Computed values

formula; symmetry; theory; net magnetization [Bohr magnetons per atom]
Ti2N2F; I4/mmm; r²SCAN; 0.0
ScBC; No. 194; r²SCAN; 0.0
Ti₂MnMgO₆; No. 146; r²SCAN+U; 0.0
CuBe18BSe16S4; P-42m; HSE06; 0.0
ordered Ge₀.₂Si₀.₈C; No. 82; r²SCAN; 0.0
Cd₄TlO₅; No. 166; r²SCAN; 0.0
CoBe8Ga; R3m; GGA-PBEsol; 0.0
Li2ThP2; P-3m1; r²SCAN+rVV10; 0.0